DFT results

Compound	Space group	Case	Functional	Remark	Result
LaSc3As4	Cmmm, orthorhombic	on the lattice of LaY3As4	TM	-	electronic density of states near the Fermi level (within about 0.2 eV) 0.118 states/eV per atom
Sb2InSn	P4/mmm, tetragonal	-2% biaxial strain in the (001) plane	PBEsol	doubtful: the k-mesh, or the interpolation on it, may be too coarse	electronic density of states near the Fermi level (within about 0.2 eV) 0.486 states/eV per atom; mean magnitude of the group velocity on the Fermi surface 9.071 10⁵ m/s
fluorite-type PtSn2	Fm-3m, cubic	-	BEEF-vdW	-	electronic density of states near the Fermi level (within about 0.2 eV) 0.378 states/eV per atom; mean magnitude of the group velocity on the Fermi surface 8.940 10⁵ m/s
Hf3VCo4	P4/mmm, tetragonal	-2% biaxial strain in the (001) plane	r2SCAN	-	electronic density of states near the Fermi level (within about 0.2 eV) 0.435 states/eV per atom; spin polarization near E_F 65.66 %; largest on-site spin moment 1.437 Bohr magnetons
MgLa2Co2	Cmmm, orthorhombic	-	PBEsol	-	electronic density of states near the Fermi level (within about 0.2 eV) 1.186 states/eV per atom; spin polarization near E_F -31.03 %; largest on-site spin moment 0.845 Bohr magnetons
Pt4Ni5	I4/m, tetragonal	-	r2SCAN	-	electronic density of states near the Fermi level (within about 0.2 eV) 0.749 states/eV per atom; spin polarization near E_F -59.05 %; largest on-site spin moment 0.965 Bohr magnetons
TaNi6Cd	P4/mmm	-3% biaxial strain in the (001) plane, other dimensions held	r2SCAN	-	electronic density of states near the Fermi level (within about 0.2 eV) 0.739 states/eV per atom; E(ε) − E(0) 34.24 meV/atom; half-trace of the in-plane stress tensor (compression negative) -15.67 GPa
CdGa3	Cmmm, orthorhombic	+2% uniaxial strain along [010], other dimensions held	BEEF-vdW	-	electronic density of states near the Fermi level (within about 0.2 eV) 0.418 states/eV per atom; uniaxial stress σ (positive in tension) 1.257 GPa